With DFT (r2SCAN), we obtain for the La_{Hf}–Sr_{Hf} complex in m-hafnium oxide (remark: the host may rearrange around La_Hf–Sr_Hf(-1); the host may rearrange around Sr_Hf(0)) an association energy (positive = bound) for (La_{Hf}-Sr_{Hf}) (q = -1) formed from La_{Hf} (q = -1) + Sr_{Hf} (q = 0) of 0.59 eV.